DFT results

## HgCd2Se3 [Cc]
LDA results
remark: doubtful: it includes the strain energy of another functional's geometry
formation energy: -0.41 eV per atom

## HgHfF6 [R-3]
PBEsol results
minimum optical phonon frequency ω_min at the Γ point (imaginary modes negative): 44.58 cm-1
mean high-frequency relative permittivity: 2.399
n_avg (long-wavelength limit, mean over directions): 1.549
birefringence Δn (n_e − n_o): 0.011

## ScGaAl [P-6m2]
PBEsol results
Debye temperature from elastic constants: 489.5 K

## MgLuAlO4 [Imma], +2% uniaxial strain along [010], other dimensions held
HSE06 results
calculated band gap: 4.86 eV